{"compound": "orthorhombic Ag2CdGeS4", "space_group": "Pmn2_1", "method": "DFT (r2SCAN)", "E_form [eV/atom]": -0.45}
{"compound": "orthorhombic CaLaCo2Si4", "space_group": "Amm2", "method": "DFT-PBEsol", "E_form [eV/atom]": -0.68}
{"compound": "orthorhombic Y2Ni3", "space_group": "Cmce", "system": "on the lattice of Sc2Ni3", "method": "DFT (r2SCAN)", "calculated band gap Eg [eV]": 0.00}
{"compound": "tetragonal Pb3HgTe4", "space_group": "P4/mmm", "method": "rMS-RPBEl", "589 nm reflectivity [%]": 64.80, "refractive index n (λ = 589 nm)": 4.471, "extinction coefficient k at 589 nm": 4.568, "refractive index n (λ = 193 nm)": 1.492, "extinction coefficient k at 193 nm": 1.536}
{"compound": "orthorhombic Nb2WCo4Ag", "space_group": "Pmmm", "system": "+3% uniaxial strain along [100]", "method": "OFR2", "electronic DOS in a window of about ±0.2 eV centered on the Fermi energy [states/eV per atom]": 0.896}
{"compound": "monoclinic ordered Sn0.5Ge0.5Se", "space_group": "C2/m", "system": "-1% uniaxial strain along [0001]", "method": "DFT (r2SCAN)", "mean atomic volume [Å³/atom]": 24.5}
{"compound": "AgCdCO3H", "space_group": "P-6m2", "method": "DFT-PBEsol", "second-order elastic constant C33 [GPa]": 129.1, "second-order elastic constant C44 [GPa]": 5.60, "ν_VRH": 0.433, "speed of sound (longitudinal, polycrystalline) [km s⁻¹]": 4.179, "isotropic aggregate VS [km s⁻¹]": 1.433, "elastic Debye temperature θD [K]": 212.3}
{"compound": "rhombohedral Co6Al2BC", "space_group": "R-3m", "method": "DFT (r2SCAN)", "mean atomic volume [Å³/atom]": 10.4}